Calculated properties

α-cristobalite SiO2(101) surface with 4.9 single silanol groups per nm², band of the antisymmetric C-H stretch of CH3 bonded to C (mixed with the C-H stretch of CH2 bonded to C and N; 13 modes per cell) at the reacting site after the step O-H* + Hf(NEt2)4 → O-Hf(NEt2)3* + HNEt2, 1.6 nm² cell by rev-vdW-DF2 (remark: the product may have lower forms) → mean length of the bonds involved in the stretch 1.102 Å